DFT results

CH3CHC(ads) on Ru(10-15); optB88-vdW//rev-vdW-DF2 (remark: the same calculation in rev-vdW-DF2 missed its lab check); formation energy (against CH4(g) and H2(g)) 1.78 eV
interstitial O in amorphous InGaZnO4, at a site where it rests at charge 0 as a peroxide ion, with O bonded to Zn at 2.05 Å, Ga at 2.07 Å, and O bonded to Ga at 1.95 Å, Zn at 2.10 Å, In at 2.28 Å, Fermi level at the conduction band minimum, against ½O2; HISS (remark: a learned potential made the glass; not checked against measurements, and a related check on crystals missed; a single hole may be bound too weakly; one site in one model); formation energy (charge -1) -0.50 eV